First-principles data

DFT-r2SCAN predicts that 6R-CaGe2 (R-3m) has an energy of formation of -0.56 eV/atom.